Simulation summary

When monoclinic sodium yttrium neptunium sulfide Na3YNp2S6 (space group No. 12) is calculated with DFT-r2SCAN, the magnitude of the Np spin magnetic moment with spin-orbit coupling is 3.50 μB and the total spin moment (SOC included) is 7.74 μB per formula unit.
When rhombohedral cesium lead neptunium oxide CsPb2NpO6 (space group No. 146) is calculated with r2SCAN shifted to the HSE06 gap, the long-wavelength refractive index is 2.13, the optical permittivity ε_opt is 4.54, the refractive index at 589 nm is 2.26, the birefringence Δn at long wavelengths is 0.113, the birefringence (λ = 589 nm) is 0.121 and the direct absorption edge (α = 1 μm⁻¹) is 2.38 eV.